DFT results

OsInMg2O6 [R3, rhombohedral] by r2SCAN shifted to the HSE06 gap => refractive index at 589 nm (across c) 2.27, refractive index at 589 nm (along c) 2.24
ZnBi2O4 [C2/m, monoclinic] by r2SCAN shifted to the HSE06 gap => refractive index at 589 nm (nearly perpendicular to the bc plane) 2.29, refractive index at 589 nm (at 7° from c) 2.37, refractive index at 589 nm (along b) 2.42
VBeCsTe3 [P2_1/m, monoclinic] by r2SCAN+rVV10 shifted to the HSE06 gap => refractive index at 589 nm (at 51° from a) 2.94, refractive index at 589 nm (along b) 3.07, refractive index at 589 nm (at 24° from c) 3.00
C32H20N4 [P-1, triclinic] by r2SCAN+rVV10 shifted to the HSE06 gap => refractive index at 589 nm (at 49° from c) 1.67, refractive index at 589 nm (at 44° from b) 2.00, refractive index at 589 nm (at 41° from c) 3.21
BaNb2O11P2 [R-3m, rhombohedral] by r2SCAN shifted to the HSE06 gap => refractive index at 589 nm (across c) 1.97, refractive index at 589 nm (along c) 1.92
SnBaS2 [Pnma, orthorhombic] by r2SCAN+rVV10 shifted to the HSE06 gap => refractive index at 589 nm (along a) 2.98, refractive index at 589 nm (along b) 2.87, refractive index at 589 nm (along c) 2.92
NaLu(CO3)2 [C2/c] by r2SCAN shifted to the HSE06 gap => refractive index at 589 nm (at 27° from c) 1.52, refractive index at 589 nm (along b) 1.70, refractive index at 589 nm (at 44° from a) 1.71
C8H8CuN4NaO2Se4 [P2_1/c, monoclinic] by r2SCAN+rVV10 shifted to the HSE06 gap => refractive index at 589 nm (at 18° from a) 1.67, refractive index at 589 nm (along b) 2.46, refractive index at 589 nm (at 21° from c) 2.59
parawollastonite (CaSiO3) [P21/c] by r2SCAN shifted to the HSE06 gap => refractive index at 589 nm (at 36° from a) 1.63, refractive index at 589 nm (along b) 1.64, refractive index at 589 nm (at 42° from c) 1.64; vs expt.: refractive index = 1.63 (wollastonite, monoclinic, at 589 nm, mean index, natural mineral)
Cs3Pb2Cl7 [I4/mmm] by r2SCAN shifted to the HSE06 gap+SOC => refractive index at 589 nm (across c) 2.14, refractive index at 589 nm (along c) 1.97
AlPS4 [P-42c] by r2SCAN+rVV10 shifted to the HSE06 gap => refractive index at 589 nm (across c) 2.20, refractive index at 589 nm (along c) 2.15
NiHgGe2O6 [C2/c, monoclinic] by r2SCAN+U shifted to the HSE06 gap => refractive index at 589 nm (at 21° from a) 1.96, refractive index at 589 nm (along b) 1.99, refractive index at 589 nm (at 39° from c) 2.06
Zn2CsHP2O8 [Cmce, orthorhombic] by r2SCAN shifted to the HSE06 gap => refractive index at 589 nm (along a) 1.59, refractive index at 589 nm (along b) 1.59, refractive index at 589 nm (along c) 1.58
YSeF (yttrium fluoroselenide) [P6_3/mmc, hexagonal] by r2SCAN shifted to the HSE06 gap => refractive index at 589 nm (across c) 2.29, refractive index at 589 nm (along c) 2.42
BeLuRbF6 [P2_1/m, monoclinic] by r2SCAN shifted to the HSE06 gap => refractive index at 589 nm (at 48° from a) 1.46, refractive index at 589 nm (at 24° from c) 1.47, refractive index at 589 nm (along b) 1.48
Ga2Fr2Sb2O7 [P-3m1, trigonal] by r2SCAN shifted to the HSE06 gap => refractive index at 589 nm (across c) 1.86, refractive index at 589 nm (along c) 1.80
Ti7Br16 [P2_1/c, monoclinic] by r2SCAN+U+rVV10 shifted to the HSE06 gap => refractive index at 589 nm (along b) 1.75, refractive index at 589 nm (at 11° from c) 1.77, refractive index at 589 nm (at 36° from a) 2.11
C13H19NO2 [Cc, monoclinic] by r2SCAN+rVV10 shifted to the HSE06 gap => refractive index at 589 nm (along b) 1.67, refractive index at 589 nm (at 44° from a) 1.69, refractive index at 589 nm (at 38° from c) 1.81
TmSm2Na3S6 [C2/m, monoclinic] by r2SCAN shifted to the HSE06 gap => refractive index at 589 nm (perpendicular to the ab plane) 2.23, refractive index at 589 nm (along a) 2.38, refractive index at 589 nm (along b) 2.38
Hg5CrO6 [C2/c] by r2SCAN+U shifted to the HSE06 gap => refractive index at 589 nm (at 18° from a) 2.49, refractive index at 589 nm (at 10° from c) 2.60, refractive index at 589 nm (along b) 2.93
K4P4O8N4H4·4H2O [P2_1/c, monoclinic] by r2SCAN shifted to the HSE06 gap => refractive index at 589 nm (at 53° from a) 1.54, refractive index at 589 nm (along b) 1.55, refractive index at 589 nm (at 27° from c) 1.56
AuCsS2 [P4/mbm, tetragonal] by r2SCAN+rVV10 shifted to the HSE06 gap => refractive index at 589 nm (across c) 2.35, refractive index at 589 nm (along c) 3.31
RhCdRbBr6 [P312, trigonal] by r2SCAN+rVV10 shifted to the HSE06 gap => refractive index at 589 nm (across c) 2.05, refractive index at 589 nm (along c) 1.98
VTiCsF6 [Imma, orthorhombic] by r2SCAN+U shifted to the HSE06 gap => refractive index at 589 nm (along a) 1.77, refractive index at 589 nm (along b) 1.69, refractive index at 589 nm (along c) 1.94